DFT results

r2SCAN ΔSCF on r2SCAN+rVV10 geometries predicts that a surface Zn atom (bonded to 3 O, and to F of the adsorbate; 1.4 Å below the adsorbate-free surface's top heavy atom) beside intact adsorbed MoF6 on hydroxylated wurtzite ZnO(0001), with 5.6 bridging OH per nm² (coverage 0.92 per nm²) (remark: its lab check passed, but had no case like this; the slab has an unscreened polarization field; partly dissociated, with a bond stretched by over 18%; the slab's own field lowers the top's lines by roughly 0.2 eV against the substrate's; its calibration, in a metal, may not carry over; a bond of the surface opens) has a binding energy Eb of the zinc 2p3/2 level with respect to the vacuum level of the surface without adsorbates (calibrated to one measured line) of 1024.01 eV.